Computed values

According to DFT (r2SCAN), Pt migration by the interstitial mechanism in MoN (Pnma) (axes b < c < a) has a Q_B(Pt, TS) from Bader charge analysis of -0.15 e, a Pt magnetic moment at the saddle point of 0 μ_B, a relaxation volume ΔV_rel at the transition state of 26.3 Å3, a minimum Pt-N distance at the transition state of 1.86 Å and a minimum Pt-Mo distance at the transition state of 2.27 Å.